compound, system, method, remark, result
amorphous In-Zn mixed oxide with a molar In-to-Zn ratio of 1:3, "O atom (bonded to 1 In and 3 Zn; 2.55 Å from the defect) at an O vacancy (charge +2; the missing O was bonded to 1 In and 3 Zn; nearest metals Zn at 2.2 Å, Zn at 2.2 Å, In at 2.6 Å, Zn at 2.6 Å and Zn at 3.5 Å)", r2SCAN, "not checked against measurements; a learned potential made the glass; without the cell's charged background, about 0.2 eV higher per unit of positive charge; with the core hole its sign may differ", "O 1s binding energy shift without final-state effects, relative to the O average in the defect-free film 0.23 eV; initial-state ΔBE(O 1s) vs. the same atom without the defect 0.29 eV"
a-In–Ga–Zn–O with cation ratio In:Ga:Zn = 4:1:1, "O atom (bonded to 2 In and 1 Ga; 3.01 Å from the defect) at an O vacancy holding one H (charge +1; as H on metal; the missing O was bonded to 3 In and 1 Zn; nearest metals In at 2.2 Å, In at 2.3 Å, Zn at 2.5 Å, In at 2.6 Å and Ga at 3.3 Å)", r2SCAN, "not checked against measurements; a learned potential made the glass; without the cell's charged background, about 0.2 eV higher per unit of positive charge; with the core hole its sign may differ", "O 1s binding energy shift without final-state effects, relative to the O average in the defect-free film -0.16 eV; initial-state ΔBE(O 1s) vs. the same atom without the defect 0.08 eV"
a-In–Ga–Zn–O with cation ratio In:Ga:Zn = 2:1:3, "O atom (bonded to 4 Zn; 3.70 Å from the defect) at an O vacancy with one H 3.7 Å away (charge +1; as H on metal; the missing O was bonded to 3 In and 2 Zn; the metals nearest to the vacant site are Zn at 2.2 Å, In at 2.2 Å, In at 2.3 Å, In at 2.5 Å and Zn at 2.5 Å)", r2SCAN, "not checked against measurements; a learned potential made the glass; without the cell's charged background, about 0.2 eV higher per unit of positive charge; with the core hole its sign may differ", "O 1s binding energy shift without final-state effects, relative to the O average in the defect-free film -0.28 eV; initial-state ΔBE(O 1s) vs. the same atom without the defect -0.13 eV"
amorphous In-Ga mixed oxide with a molar In-to-Ga ratio of 1:5, "O atom (bonded to 3 Ga; 3.03 Å from the defect) at an O vacancy holding one H (charge +1; as H on metal; the missing O was bonded to 3 Ga; nearest metals Ga at 1.9 Å, Ga at 2.2 Å, Ga at 2.5 Å, Ga at 3.4 Å and Ga at 3.4 Å)", r2SCAN, "not checked against measurements; a learned potential made the glass; includes a lasting rearrangement of the glass; without the cell's charged background, about 0.2 eV higher per unit of positive charge; with the core hole its sign may differ", "O 1s binding energy shift without final-state effects, relative to the O average in the defect-free film 0.11 eV; initial-state ΔBE(O 1s) vs. the same atom without the defect 0.23 eV"
amorphous In-Ga mixed oxide with a molar In-to-Ga ratio of 1:2, "O atom (bonded to 1 In and 2 Ga; 2.91 Å from the defect) at an O vacancy (charge +2; the missing O was bonded to 3 Ga; nearest metals Ga at 1.9 Å, Ga at 2.2 Å, Ga at 2.6 Å, In at 2.8 Å and Ga at 3.1 Å)", r2SCAN, "not checked against measurements; a learned potential made the glass; includes a lasting rearrangement of the glass; without the cell's charged background, about 0.2 eV higher per unit of positive charge; with the core hole its sign may differ", "O 1s binding energy shift without final-state effects, relative to the O average in the defect-free film 0.25 eV; initial-state ΔBE(O 1s) vs. the same atom without the defect 0.16 eV"
amorphous Ga-Zn mixed oxide with a molar Ga-to-Zn ratio of 1:1, "O atom (neighbours Ga at 1.80 Å (which has 4 O), Zn at 1.91 Å (4 O), Zn at 1.91 Å (4 O); 3.32 Å from the defect) at an O vacancy (charge +2; the missing O was bonded to 1 Ga and 2 Zn; nearest metals Zn at 2.5 Å, Zn at 2.5 Å, Ga at 2.8 Å, Ga at 3.1 Å and Ga at 3.4 Å)", r2SCAN, "not checked against measurements; a learned potential made the glass; includes a lasting rearrangement of the glass; without the cell's charged background, about 0.2 eV higher per unit of positive charge; with the core hole its sign may differ", "O 1s binding energy shift without final-state effects, relative to the O average in the defect-free film -0.39 eV; initial-state ΔBE(O 1s) vs. the same atom without the defect -0.86 eV"
a-In–Ga–Zn–O with cation ratio In:Ga:Zn = 10:1:1, "O atom (neighbours In at 2.11 Å (which has 4 O), In at 2.16 Å (5 O), In at 2.30 Å (5 O), In at 2.42 Å (6 O)), undefected host, quenched structure no. 6", r2SCAN, not checked against measurements; a learned potential made the glass, "O 1s binding energy shift without final-state effects, relative to the O average in the defect-free film 0.62 eV"
amorphous In-Ga-Zn oxide (In:Ga:Zn = 2:3:1), "O atom (bonded to 2 In and 1 Ga; 3.76 Å from the defect) at an O vacancy (charge +2; the missing O was bonded to 1 In and 2 Ga; nearest metals Ga at 2.2 Å, In at 2.2 Å, Ga at 2.8 Å, Zn at 3.0 Å and In at 3.1 Å)", r2SCAN, "not checked against measurements; a learned potential made the glass; without the cell's charged background, about 0.2 eV higher per unit of positive charge; with the core hole its sign may differ", "O 1s binding energy shift without final-state effects, relative to the O average in the defect-free film -0.10 eV; initial-state ΔBE(O 1s) vs. the same atom without the defect -0.26 eV"